DFT results

Within r2SCAN, La13Rh4Bi9Te4 (R3) is found to have an enthalpy of formation of -1.31 eV/atom.
Within PBE, Ni₆Si₂B (No. 189) is found to have an enthalpy of formation of -0.48 eV/atom.
Within r2SCAN+U, nickel dioxide (NiO₂) (No. 58) is found to have a volume of 8.9 Å^3/atom.
Within r2SCAN+U, CuCrF₆ (No. 163) is found to have a theoretical VBM–CBM gap of 0.60 eV.
chalcopyrite CuAlS2 (I-42d) was studied in r2SCAN+rVV10, where its shear modulus G equals 38 GPa and its modulus of elasticity equals 100 GPa.
CdSbS₂Br (No. 12) was studied in r2SCAN, where its density equals 4.97 g/cc, its decomposition energy ΔEd (compound minus competing phases) equals -8 meV/atom and its cohesive energy per atom equals 2.81 eV/atom.
BiMnO3 (P21/c) was studied in r2SCAN+U, where its enthalpy of formation equals -1.68 eV/atom.
Within r2SCAN, Bi₂Mn₃O₈F₂ (No. 12) is found to have a largest atomic magnetic moment of 2.50 μB, a magnetization of 0.00 T and an E(lowest non-FM order) − E(FM) of -4 meV per magnetic atom.
Within r2SCAN+U, BaMnTc₂O₆ (No. 105) is found to have a density of 6.66 g/cc.
Within PBE, BaPtSi (No. 187) is found to have a theoretical VBM–CBM gap of 0.00 eV.
TaI₄Br (No. 12) was studied in optB86b-vdW, where its lattice energy (E_latt) equals 227.9 kJ mol⁻¹.
Within PBE0, scheelite lithium lutetium fluoride is found to have an enthalpy of formation of -3.89 eV/atom.
Within r2SCAN, CeGd₂Pt₂ (No. 148) is found to have a net magnetization of 3.32 μ_B/atom.
TlCuFe₂Te₄ (No. 42) was studied in r2SCAN+rVV10, where its theoretical lowest direct bandgap equals 0.40 eV.
CsNa₂TaSe₄ (No. 121) was studied in r2SCAN+rVV10, where its volume equals 32.4 Å^3/atom.
AlVO₃ (No. 161) was studied in r2SCAN+rVV10, where its volume equals 9.2 Å^3/atom.
Within r2SCAN, LiAgIn₂Te₄ (No. 112) is found to have a volume of 33.7 Å^3/atom.
Within r2SCAN, Rb2TiO3 (Cmcm) is found to have a density of 4.23 g/cc, a decomposition energy ΔEd (compound minus competing phases) of -38 meV/atom and a cohesive energy per atom of 5.07 eV/atom.
Within r2SCAN+rVV10, InTaS₃I (No. 7) is found to have a density of 5.15 g/cc, a decomposition energy ΔEd (compound minus competing phases) of 51 meV/atom, a cohesive energy per atom of 4.52 eV/atom and a Fermi-level density of states of 0.29 per eV per atom.
Within PBE against the same mixture, KRh4Zn2P2 (P4/mmm) (compare: mixture) is found to have an E(compound) − E(competing-phase mixture) in DFT-PBE of 36 meV/atom.
Within PBE, K₂HgO₂ (No. 139) (without spin polarization) is found to have a density of 4.59 g/cc and a cohesive energy per atom of 2.72 eV/atom.
Within r2SCAN+U, SrCr₄O₆ (No. 11) is found to have an enthalpy of formation of -2.36 eV/atom.
Within r2SCAN+U with independent particles and HSE06's gap, K13Fe4O17 (P-1) (gap: HSE06, wavelength: 589, thickness: 500) is found to have a difference in optical absorption threshold between polarizations of 0.05 eV, an abs. coeff. (589 nm) of 4.12 per μm, a maximum theoretical power conversion efficiency (PCE) of a solar absorber layer 500 nm thick of 20.9 % and an ion-clamped dielectric constant within the independent-particle approximation (IPA) of 3.32.
CsK₂Zn₃Sb₃ (No. 193) was studied in r2SCAN+rVV10, where its enthalpy of formation equals -0.48 eV/atom.